Simulation summary

Q: What does harmonic phonons in HSE06 (as a correction to r2SCAN's) give for AgHgBeInTe4 (I-4)?
A: The lowest optical phonon at Γ (negative if imaginary) by HSE06 is 39 cm⁻¹, the highest phonon at Γ without the LO shift by HSE06 is 436 cm⁻¹, the lowest phonon among the waves that double the cell (negative if imaginary) by HSE06 is 27 cm⁻¹, the most imaginary phonon (negative, or 0 if there is none) by HSE06 is 0 cm⁻¹, the top of the phonon spectrum by HSE06 is 442 cm⁻¹ and the mean phonon frequency by HSE06 is 137 cm⁻¹.

Task: estimate the Boltzmann equation in PET-MAD, on a structure that the potential relaxed and DFT didn't result for ZnBe2O3 (Cmc21) (temperature: 300).
Answer: mean lattice thermal conductivity at 300 K by the Boltzmann equation in a learned potential 28.36 W/(m K), lattice thermal conductivity in its best direction at 300 K by the Boltzmann equation in a learned potential 30.30 W/(m K), lattice thermal conductivity in its worst direction at 300 K by the Boltzmann equation in a learned potential 25.03 W/(m K), ratio of the best direction's lattice thermal conductivity to the worst's at 300 K by the Boltzmann equation in a learned potential 1.21, mean lattice thermal conductivity with one isotope of each element at 300 K by the Boltzmann equation in a learned potential 29.73 W/(m K) and mean width of the phonons, as a share of their frequency, at 300 K by the Boltzmann equation in a learned potential 0.80 %

Task: estimate the r²SCAN result for SrErNiH5 (P21/m).
Answer: energy of formation -0.6 eV per atom

Task: estimate the r²SCAN result for NaCuMgSiS4 (Pc).
Answer: electronic permittivity 4.70, lowest optical vibration at Γ 63 cm⁻¹ and highest vibration at Γ, with the longitudinal shift 555 cm⁻¹

Task: estimate the r²SCAN result for NaAg2Be4Al3O10 (R-3m).
Answer: net moment 0.0 μB per atom

Q: What does r²SCAN give for Ta9Ru7 (Pm-3m)?
A: The largest atomic moment is 0.40 μB, the magnetisation is 0.10 T, the size of the spin polarisation at Fermi level is 52 % and the lead of parallel spins over the best other order is 6 meV per magnetic atom.

Q: What does r²SCAN give for Mg3ScTi15N20 (R3m) (anion: N)?
A: The energy of hydrolysis to NH3 is -1.70 eV per H₂O.

Q: What does r²SCAN give for the (10-10) surface plane of Y3O (R-3c)?
A: The work function is 2.9 eV.